Calculated properties

amorphous HfO$_{2}$ with 6.7 OH groups/nm², C atom (bonded to H and 2 N; C-N 1.33 to 1.35 Å) of intact adsorbed 1,2,4-triazole, coverage 0.84 per nm² / PBEsol ΔSCF on r2SCAN+rVV10 geometries (remark: its lab check passed, but had no case like this; one small patch, and a learned potential made the glass; less sure, as electrons probably drifted into a level that the hole pulls down) / C 1s BE (vs. E$_{vac}$ of the adsorbate-free surface, one-point calibration to experiment): 291.17 eV
Si(100)-(2×1), with one H on each dimer atom, C atom (in C10H14IrO4; bonded to O and 2 C; one of 4 alike) of the adsorbed product of the step Si-H* + Ir(acac)3 → Si-Ir(acac)2* + Hacac, coverage 0.85 per nm² / HSE06 ΔSCF on r2SCAN+rVV10 geometries (remark: its lab check passed, but had no case like this; the product may have lower forms; less sure, as electrons probably drifted into a level that the hole pulls down) / C 1s BE (vs. E$_{vac}$ of the adsorbate-free surface, one-point calibration to experiment): 291.60 eV
SiO$_{2}$(101) (α-cristobalite, single SiOH: 4.9 nm⁻²), C atom (in a molecule with no bond to the surface; bonded to 2 O and C) of intact adsorbed tBuCOOH, coverage 0.61 per nm² / PBEsol ΔSCF on r2SCAN+rVV10 geometries (remark: its lab check passed, but had no case like this) / C 1s BE (vs. E$_{vac}$ of the adsorbate-free surface, one-point calibration to experiment): 294.57 eV
bare RuAl(110) surface, C atom (bonded to H and 2 C, and to Ru of the surface) of intact adsorbed Ru(EtCp)2, coverage 1.00 per nm² / PBEsol ΔSCF on r2SCAN+rVV10 geometries (remark: its lab check passed, but had no case like this; partly dissociated, with a bond stretched by over 18%; at best metastable, as a reacted form is lower) / BE(C 1s) relative to the Fermi edge with single-line experimental calibration: 284.52 eV
hydroxylated wurtzite ZnO(0001), with 5.6 bridging OH per nm², C atom (in C2H5S; bonded to 3 H and C) of the adsorbed product of the step OH* + EtSH → SEt* + H2O, coverage 0.92 per nm² / r2SCAN ΔSCF on r2SCAN+rVV10 geometries (remark: its lab check passed, but had no case like this; the slab has an unscreened polarization field; the slab's own field lowers the top's lines by roughly 0.2 eV against the substrate's; the product may have lower forms) / C 1s BE (vs. E$_{vac}$ of the adsorbate-free surface, one-point calibration to experiment): 288.82 eV
clean Mo(110), C atom (bonded to 3 H and O) of intact adsorbed MeOH, coverage 0.89 per nm² / PBEsol ΔSCF on r2SCAN+rVV10 geometries (remark: at best metastable, as a reacted form is lower) / BE(C 1s) relative to the Fermi edge with single-line experimental calibration: 286.45 eV
bare TiN(100) surface, C atom (bonded to O and 2 C, and to Ti of the surface) of intact adsorbed acetone, coverage 0.86 per nm² / PBEsol ΔSCF on r2SCAN+rVV10 geometries (remark: its lab check passed, but had no case like this) / BE(C 1s) relative to the Fermi edge with single-line experimental calibration: 284.82 eV
bare NiAl(110), C atom (in CH3; bonded to 3 H, and to Al and 2 Ni of the surface) of reacted GaMe3 (split into C2H6Ga (on Ni) and CH3 (on Al and Ni)), coverage 1.08 per nm² / r2SCAN ΔSCF on r2SCAN+rVV10 geometries (remark: its lab check passed, but had no case like this; other products may be lower) / BE(C 1s) relative to the Fermi edge with single-line experimental calibration: 284.05 eV
gaseous methoxo(methyl)bis(methylcyclopentadienyl)zirconium (Zr(MeCp)2Me(OMe)), C atom (bonded to H, 2 C and Zr; C-C 1.41 to 1.42 Å, C-Zr 2.56 Å; one of 4 alike), isolated molecule / RPBE ΔSCF on r2SCAN+rVV10 geometries (remark: its lab check passed, but lacked some of these elements) / C 1s core ionization energy (vacuum-level reference, calibrated using one measured peak): 289.65 eV / C 1s CLS relative to C coordinated to 4 H in an isolated CH$_{4}$ molecule: -1.19 eV
bare α-Al2O3(0001), C atom (in C4H10AlO; bonded to 3 H and C; one of 2 alike) of reacted AlMe2(OiPr) (split into C4H10AlO (on Al and O) and CH3 (on Al)), coverage 0.73 per nm² / r2SCAN ΔSCF on r2SCAN+rVV10 geometries (remark: its lab check passed, but had no case like this; other products may be lower) / C 1s BE (vs. E$_{vac}$ of the adsorbate-free surface, one-point calibration to experiment): 290.09 eV
clean W(110), C atom (in CO; bonded to O, and to 3 W of the surface) of reacted tricarbonyl(2,3-dimethylbutadiene)ruthenium (split into C8H10O2Ru (on W) and CO (on W)), coverage 0.88 per nm² / PBEsol ΔSCF on r2SCAN+rVV10 geometries (remark: its lab check passed, but had no case like this; other products may be lower) / BE(C 1s) relative to the Fermi edge with single-line experimental calibration: 285.38 eV
bare monoclinic-phase ZrO$_{2}$ ($\bar{1}$11) substrate, C atom (bonded to 3 H and C) of intact adsorbed EtOH, coverage 0.75 per nm² / HSE06 ΔSCF on r2SCAN+rVV10 geometries (remark: its lab check passed, but had no case like this) / C 1s BE (vs. E$_{vac}$ of the adsorbate-free surface, one-point calibration to experiment): 290.42 eV